crystal  symmetry  system  functional  remark  result
AlN(10-10) with 1 ML of OH on Al and 1 ML of H on N (1 ML = one per top-layer atom of that element)  -  C atom (in C6H18HfN3; bonded to 3 H and N; one of 6 alike) of the adsorbed product of the step O-H* + Hf(NMe2)4 → O-Hf(NMe2)3* + HNMe2, coverage 1.08 per nm²  r2SCAN ΔSCF on r2SCAN+rVV10 geometries  not checked against measurements; the surface is metastable, as it has a lower form; the product may have lower forms  core-level C 1s binding-energy shift (relative to C bonded to 3 H and N in gaseous Hf(NMe2)4, a mean over 8 such atoms) -1.10 eV; initial-state part of the C 1s shift (relative to C bonded to 3 H and N in gaseous Hf(NMe2)4, a mean over 8 such atoms) -0.20 eV; final-state (screening) part of the C 1s shift (relative to C bonded to 3 H and N in gaseous Hf(NMe2)4, a mean over 8 such atoms) -0.90 eV
ZrN  Fm-3m, no. 225  Ir dissolved, rich limits set by the pure elements or spontaneous vacancies, ignoring other compounds  r2SCAN  this method missed its lab check  equilibrium activation energy of diffusion by Zr vacancies, from its most stable site (Zr-rich) 7.00 eV; equilibrium activation energy of diffusion by N vacancies, from its most stable site (Zr-rich) 3.35 eV; equilibrium activation energy of diffusion by Zr vacancies, from its most stable site (N-rich) 2.52 eV; equilibrium activation energy of diffusion by N vacancies, from its most stable site (N-rich) 7.73 eV
monoclinic HfO2  P21/c  F on O's site next to In on Hf's site, on the O site with 3 Hf neighbours at a mean 2.08 Å, net spin 1 μB at charge -1 and 0 μB at charge -2  HSE06  one charge is never the lowest (negative U); it has rearranged away from the named sites; one vibration describes it poorly; the host also self-traps holes; such barriers missed their lab check, and real ones can be far lower  classical capture barrier from the configuration-coordinate curves (hole capture at charge -2) 2.25 eV
decomposition of surface-bound SiF4 to surface-bound SiF3 and F on Si-terminated Mo3Si(110) bearing an F precoverage of 14.8 per nm²  -  1.35 nm² cell  harmonic transition-state theory on RPBE//rev-vdW-DF2  the layer has a lower arrangement that the search missed; the barrier may be too high, as the path starts above the reactants' lowest state; the surface itself rearranges; counts from the reactant's rearranged layer; the top may be too high, as its layer is in a higher form than the reactant's; may include a further rebuilding of the surface  log10 of the reaction probability per collision from the gas (300 °C, if the layer doesn't block it) -36.4
MgZnSe2  P-4m2, no. 115  As incorporated on the Mg sublattice (AsMg), an ordered alloy  DD-RSH-CAM  -  distance from the As atom to its nearest neighbour, Se (charge -1) 2.53 Å; displacement of the As atom from the lattice site (charge -1) 0.90 Å
amorphous Ga2O3  -  Ga atom (bonded to 4 O; 2.81 Å from the defect) at an O vacancy holding one H (charge +1; as H on metal; the missing O was bonded to 3 Ga; nearest metals Ga at 1.9 Å, Ga at 2.0 Å, Ga at 2.4 Å, Ga at 2.8 Å and Ga at 3.6 Å)  r2SCAN  not checked against measurements; a learned potential made the glass; without the cell's charged background, about 0.2 eV higher per unit of positive charge; with the core hole its sign may differ  initial-state Ga 1s binding-energy shift (relative to its element's mean in the defect-free film) 0.62 eV; initial-state Ga 1s binding-energy shift (relative to the same atom without the defect) 0.17 eV
Sc-terminated ScSi(010) with subsurface interstitial C  -  axes c < a < b, 1.7 C atoms/nm², most stable site up to 2.15 Å deep  rev-vdW-DF2  a host atom moved far off its site  height of C above the clean surface's top atoms -0.95 Å; distance from C to the nearest Si 2.02 Å; Bader charge of C -2.16 e
one Rh atom replacing one Si atom 1.9 Å under the Si-terminated (10-12) face of TaSi2  -  -  rev-vdW-DF2  -  height of Rh above the clean surface's top atoms -1.87 Å; displacement of Rh from the lattice site 0.09 Å; distance from Rh to the nearest Si 2.50 Å; distance from Rh to the nearest Ta 2.63 Å; Bader charge of Rh -0.95 e; largest displacement of a host atom 0.14 Å